{"formula": "NaSi2BO6", "sg": "C2/c", "xc": "r2SCAN+SOC", "valence-band spin splitting Δ_v [meV]": 0.00, "valence-band spin-splitting coefficient α [eV Å]": 0.00, "CB spin splitting [meV]": 0.00, "coefficient α of the linear-in-k spin splitting in the conduction band [eV Å]": 0.00}
{"formula": "monoclinic barium aluminum niobium oxide Ba4AlNbO8", "sg": "#14", "xc": "r2SCAN+SOC", "valence-band spin splitting Δ_v [meV]": 0.00, "valence-band spin-splitting coefficient α [eV Å]": 0.00, "CB spin splitting [meV]": 0.00, "coefficient α of the linear-in-k spin splitting in the conduction band [eV Å]": 0.00}
{"formula": "cubic Ca4P2Se", "sg": "#227", "xc": "r2SCAN+SOC", "valence-band spin splitting Δ_v [meV]": 0.00, "valence-band spin-splitting coefficient α [eV Å]": 0.00, "CB spin splitting [meV]": 0.00, "coefficient α of the linear-in-k spin splitting in the conduction band [eV Å]": 0.00}
{"formula": "monoclinic calcium rhenium nitride CaReN3", "sg": "#15", "xc": "r2SCAN+SOC", "valence-band spin splitting Δ_v [meV]": 0.00, "valence-band spin-splitting coefficient α [eV Å]": 0.00, "CB spin splitting [meV]": 0.00, "coefficient α of the linear-in-k spin splitting in the conduction band [eV Å]": 0.00}
{"formula": "monoclinic potassium lead thorium telluride K2PbTh2Te6", "sg": "#12", "xc": "r2SCAN+SOC", "valence-band spin splitting Δ_v [meV]": 0.00, "valence-band spin-splitting coefficient α [eV Å]": 0.00, "CB spin splitting [meV]": 0.00, "coefficient α of the linear-in-k spin splitting in the conduction band [eV Å]": 0.00}
{"formula": "monoclinic lithium zirconium chloride Li3ZrCl7", "sg": "#8", "xc": "r2SCAN+SOC", "valence-band spin splitting Δ_v [meV]": 5, "CB spin splitting [meV]": 0.00}
{"formula": "Ga7Te10", "sg": "R32", "xc": "r2SCAN+SOC", "valence-band spin splitting Δ_v [meV]": 13, "valence-band spin-splitting coefficient α [eV Å]": 0.14, "CB spin splitting [meV]": 31, "coefficient α of the linear-in-k spin splitting in the conduction band [eV Å]": 0.39}
{"formula": "trigonal Ac2SiCl2", "sg": "#164", "xc": "r2SCAN+SOC", "valence-band spin splitting Δ_v [meV]": 0.00, "valence-band spin-splitting coefficient α [eV Å]": 0.00, "CB spin splitting [meV]": 0.00, "coefficient α of the linear-in-k spin splitting in the conduction band [eV Å]": 0.00}
{"formula": "CdO", "sg": "P63/m", "xc": "r2SCAN+SOC", "valence-band spin splitting Δ_v [meV]": 0.00, "valence-band spin-splitting coefficient α [eV Å]": 0.00, "CB spin splitting [meV]": 0.00, "coefficient α of the linear-in-k spin splitting in the conduction band [eV Å]": 0.00}
{"formula": "triclinic C20H22N4O6", "sg": "#2", "xc": "r2SCAN+SOC", "valence-band spin splitting Δ_v [meV]": 0.00, "valence-band spin-splitting coefficient α [eV Å]": 0.00, "CB spin splitting [meV]": 0.00, "coefficient α of the linear-in-k spin splitting in the conduction band [eV Å]": 0.00}
{"formula": "monoclinic SrHCl3", "sg": "#14", "xc": "r2SCAN+SOC", "valence-band spin splitting Δ_v [meV]": 0.00, "valence-band spin-splitting coefficient α [eV Å]": 0.00, "CB spin splitting [meV]": 0.00, "coefficient α of the linear-in-k spin splitting in the conduction band [eV Å]": 0.00}
{"formula": "triclinic C20H24As2Cl2O4S4", "sg": "#2", "xc": "r2SCAN+SOC", "valence-band spin splitting Δ_v [meV]": 0.00, "valence-band spin-splitting coefficient α [eV Å]": 0.00, "CB spin splitting [meV]": 0.00, "coefficient α of the linear-in-k spin splitting in the conduction band [eV Å]": 0.00}
{"formula": "rhombohedral AgHg3SbO6", "sg": "#167", "xc": "r2SCAN+SOC", "valence-band spin splitting Δ_v [meV]": 0.00, "valence-band spin-splitting coefficient α [eV Å]": 0.00, "CB spin splitting [meV]": 0.00, "coefficient α of the linear-in-k spin splitting in the conduction band [eV Å]": 0.00}
{"formula": "K2LiAlBi2", "sg": "Ibam", "xc": "r2SCAN+SOC", "valence-band spin splitting Δ_v [meV]": 0.00, "valence-band spin-splitting coefficient α [eV Å]": 0.00, "CB spin splitting [meV]": 0.00, "coefficient α of the linear-in-k spin splitting in the conduction band [eV Å]": 0.00}
{"formula": "K3IrF8", "sg": "I4/mmm", "xc": "r2SCAN+SOC", "valence-band spin splitting Δ_v [meV]": 0.00, "valence-band spin-splitting coefficient α [eV Å]": 0.00, "spin-orbit split-off energy of the conduction band [eV]": 0.57, "CB spin splitting [meV]": 0.00, "coefficient α of the linear-in-k spin splitting in the conduction band [eV Å]": 0.00}
{"formula": "LiTlHgS2", "sg": "C2/m", "xc": "r2SCAN+SOC", "valence-band spin splitting Δ_v [meV]": 0.00, "valence-band spin-splitting coefficient α [eV Å]": 0.00, "CB spin splitting [meV]": 0.00, "coefficient α of the linear-in-k spin splitting in the conduction band [eV Å]": 0.00}
{"formula": "monoclinic cesium rubidium beryllium bromide CsRbBeBr4", "sg": "#11", "xc": "r2SCAN+SOC", "valence-band spin splitting Δ_v [meV]": 0.00, "valence-band spin-splitting coefficient α [eV Å]": 0.00, "CB spin splitting [meV]": 0.00, "coefficient α of the linear-in-k spin splitting in the conduction band [eV Å]": 0.00}
{"formula": "orthorhombic sodium tetrachlorogallate", "sg": "#19", "xc": "r2SCAN+SOC", "valence-band spin splitting Δ_v [meV]": 3, "CB spin splitting [meV]": 0.00}
{"formula": "triclinic C18H17BrO2S", "sg": "#2", "xc": "r2SCAN+SOC", "valence-band spin splitting Δ_v [meV]": 0.00, "valence-band spin-splitting coefficient α [eV Å]": 0.00, "CB spin splitting [meV]": 0.00, "coefficient α of the linear-in-k spin splitting in the conduction band [eV Å]": 0.00}
{"formula": "monoclinic C10H10N4O4S2", "sg": "#14", "xc": "r2SCAN+SOC", "valence-band spin splitting Δ_v [meV]": 0.00, "valence-band spin-splitting coefficient α [eV Å]": 0.00, "CB spin splitting [meV]": 0.00, "coefficient α of the linear-in-k spin splitting in the conduction band [eV Å]": 0.00}
{"formula": "KTl2AlF6", "sg": "Fm-3m", "xc": "r2SCAN+SOC", "valence-band spin splitting Δ_v [meV]": 0.00, "valence-band spin-splitting coefficient α [eV Å]": 0.00, "CB spin splitting [meV]": 0.00, "coefficient α of the linear-in-k spin splitting in the conduction band [eV Å]": 0.00}
{"formula": "tetragonal rubidium yttrium telluride RbYTe4", "sg": "#125", "xc": "r2SCAN+SOC", "valence-band spin splitting Δ_v [meV]": 0.00, "valence-band spin-splitting coefficient α [eV Å]": 0.00, "CB spin splitting [meV]": 0.00, "coefficient α of the linear-in-k spin splitting in the conduction band [eV Å]": 0.00}
{"formula": "monoclinic cesium potassium thallium bromide Cs2KTl3Br6", "sg": "#12", "xc": "r2SCAN+SOC", "valence-band spin splitting Δ_v [meV]": 0.00, "valence-band spin-splitting coefficient α [eV Å]": 0.00, "CB spin splitting [meV]": 0.00, "coefficient α of the linear-in-k spin splitting in the conduction band [eV Å]": 0.00}
{"formula": "tetragonal lanthanum magnesium oxide La2MgO4", "sg": "#139", "xc": "r2SCAN+SOC", "valence-band spin splitting Δ_v [meV]": 0.00, "valence-band spin-splitting coefficient α [eV Å]": 0.00, "CB spin splitting [meV]": 0.00, "coefficient α of the linear-in-k spin splitting in the conduction band [eV Å]": 0.00}
{"formula": "trigonal francium silver oxide FrAg3O2", "sg": "#164", "xc": "r2SCAN+SOC", "valence-band spin splitting Δ_v [meV]": 0.00, "valence-band spin-splitting coefficient α [eV Å]": 0.00, "CB spin splitting [meV]": 0.00, "coefficient α of the linear-in-k spin splitting in the conduction band [eV Å]": 0.00}
{"formula": "orthorhombic C7H8O3S", "sg": "#19", "xc": "r2SCAN+SOC", "valence-band spin splitting Δ_v [meV]": 0.00, "CB spin splitting [meV]": 0.00}
{"formula": "monoclinic C5H4N4O", "sg": "#14", "xc": "r2SCAN+SOC", "valence-band spin splitting Δ_v [meV]": 0.00, "valence-band spin-splitting coefficient α [eV Å]": 0.00, "CB spin splitting [meV]": 0.00, "coefficient α of the linear-in-k spin splitting in the conduction band [eV Å]": 0.00}
{"formula": "tetragonal intermetallic Ba3Sn2", "sg": "#96", "xc": "r2SCAN+SOC", "valence-band spin splitting Δ_v [meV]": 17, "CB spin splitting [meV]": 18}
{"formula": "scheelite-type barium tungstate", "sg": "#88", "xc": "r2SCAN+SOC", "valence-band spin splitting Δ_v [meV]": 0.00, "valence-band spin-splitting coefficient α [eV Å]": 0.00, "CB spin splitting [meV]": 0.00, "coefficient α of the linear-in-k spin splitting in the conduction band [eV Å]": 0.00}
{"formula": "Rb2SnF6", "sg": "P-3m1", "xc": "r2SCAN+SOC", "valence-band spin splitting Δ_v [meV]": 0.00, "valence-band spin-splitting coefficient α [eV Å]": 0.00, "CB spin splitting [meV]": 0.00, "coefficient α of the linear-in-k spin splitting in the conduction band [eV Å]": 0.00}
{"formula": "UV2O8", "sg": "Pnma", "xc": "r2SCAN+SOC", "valence-band spin splitting Δ_v [meV]": 0.00, "valence-band spin-splitting coefficient α [eV Å]": 0.00, "CB spin splitting [meV]": 0.00, "coefficient α of the linear-in-k spin splitting in the conduction band [eV Å]": 0.00}
{"formula": "Cs4AgBr2Cl", "sg": "P2/m", "xc": "r2SCAN+SOC", "valence-band spin splitting Δ_v [meV]": 0.00, "valence-band spin-splitting coefficient α [eV Å]": 0.00, "CB spin splitting [meV]": 0.00, "coefficient α of the linear-in-k spin splitting in the conduction band [eV Å]": 0.00}